Computed values

(001) monoclinic Ag4Au3 surface (space group C2/m), 12.5 Å thick film by HISS (remark: doubtful: it includes the strain energy of another functional's geometry) => surface energy 0.82 J/m2
(010) monoclinic Pt2MgSi2 surface (space group C2/m), 13.7 Å thick film by PBEsol => surface energy 2.14 J/m2
(10-11) D024 Pd3Zr surface, 9.7 Å thick film by PBEsol => surface energy 2.37 J/m2
(101) tetragonal Ir2BaB2 surface (space group I4/mmm), 7.4 Å thick film by PET-MAD-S 1.6 (machine-learned potential) => surface energy 1.41 J/m2
(100) tetragonal Ga2PdCaGe surface (space group I4mm), 8.2 Å thick film by r²SCAN => surface energy 0.94 J/m2
(100) orthorhombic Ba4AsBr5 surface (space group Immm), 9.7 Å thick film by r²SCAN => surface energy 0.43 J/m2
(100) tetragonal Pd8Mg surface (space group I4/mmm), 8.3 Å thick film by r²SCAN => surface energy 1.82 J/m2
(001) ullmannite-type IrSbSe surface, 6.2 Å thick film by SevenNet-l3i5 (machine-learned potential) => surface energy 0.76 J/m2
(11-20) rhombohedral SrLi2Na2P2 surface (space group R-3m), 8.8 Å thick film by PBEsol => surface energy 0.70 J/m2
(001) monoclinic PtIrCa4 surface (space group C2/c), 10.5 Å thick film by PBEsol => surface energy 0.87 J/m2
Hf4CN (space group I41md), (100) surface, 3.8 Å film by BEEF-vdW (remark: doubtful: it includes the strain energy of another functional's geometry) => surface energy 2.33 J/m2
(100) tetragonal IrTa4 surface (space group I4/m), 10.7 Å thick film by vdW-DF2 (remark: doubtful: it includes the strain energy of another functional's geometry) => surface energy 2.37 J/m2
(10-11) rhombohedral BiSc6O12 surface (space group R-3), 11.9 Å thick film by r²SCAN => surface energy 1.40 J/m2
(100) tetragonal Ni2Zr2Sc surface (space group P4/mbm), 7.3 Å thick film by PBEsol => surface energy 1.88 J/m2
(010) orthorhombic Ni5SrP2 surface (space group Immm), 12.9 Å thick film by PET-OMat-S (machine-learned potential) => surface energy 1.33 J/m2
(110) tetragonal HfY2P3 surface (space group I4/mmm), 13.6 Å thick film by rev-vdW-DF2 (remark: doubtful: it includes the strain energy of another functional's geometry) => surface energy 0.91 J/m2
tetrataenite (NiFe), (110) surface, 3.5 Å thick film by LDA (remark: doubtful: it includes the strain energy of another functional's geometry) => surface energy 3.32 J/m2
(100) tetragonal Ga3ZnY surface (space group I4mm), 12.5 Å thick film by PET-OMAD-S (machine-learned potential) => surface energy 0.75 J/m2
(001) orthorhombic ZnAg2F5 surface (space group Cmcm), 15.9 Å thick film by HSE06 (remark: doubtful: it includes the strain energy of another functional's geometry) => surface energy 0.22 J/m2
(100) tetragonal NbSr2O4 surface (space group I4/mmm), 8.0 Å thick film by PBEsol => surface energy 1.00 J/m2
(010) monoclinic TiSiO4 surface (space group P2_1/c), 8.8 Å thick film by HISS (remark: doubtful: it includes the strain energy of another functional's geometry) => surface energy 0.96 J/m2
(010) orthorhombic Al2GaB2N5 surface (space group Imm2), 14.3 Å thick film by HSE06 => surface energy 2.97 J/m2
(100) monoclinic Zn5Ir2La5 surface (space group C2/m), 5.7 Å thick film by r²SCAN => surface energy 0.95 J/m2
(001) cubic HgPd surface (space group P2_13), 7.8 Å thick film by r2SCAN+D3(BJ)-ATM+SOC (remark: doubtful: it includes the strain energy of another functional's geometry) => surface energy 0.97 J/m2
(11-20) hexagonal BiPtLa surface (space group P6_3mc), 7.1 Å thick film by HSE06 (remark: doubtful: it includes the strain energy of another functional's geometry) => surface energy 0.96 J/m2
RuPdAs (space group F-43m), (110) surface, 6.1 Å film by HSE06 (remark: doubtful: it includes the strain energy of another functional's geometry) => surface energy 1.45 J/m2
(010) orthorhombic Sr3As2 surface (space group Immm), 11.9 Å thick film by HSE06 => surface energy 0.42 J/m2
(010) orthorhombic Mo3Nb2Si10 surface (space group Fmmm), 8.0 Å thick film by PET-OMat-S (machine-learned potential) => surface energy 1.97 J/m2
(110) tetragonal AlCu2Ag surface (space group P4mm), 6.5 Å thick film by PBEsol => surface energy 1.28 J/m2
RbKSe5 (space group Cm), (010) surface, 12.6 Å film by PBEsol => surface energy 0.27 J/m2
(110) cubic AlCoIrMg surface (space group F-43m), 12.6 Å thick film by r²SCAN (remark: doubtful: it includes the strain energy of another functional's geometry) => surface energy 1.84 J/m2
(100) tetragonal IrCs2FCl5 surface (space group I4mm), 3.6 Å thick film by r²SCAN => surface energy 0.15 J/m2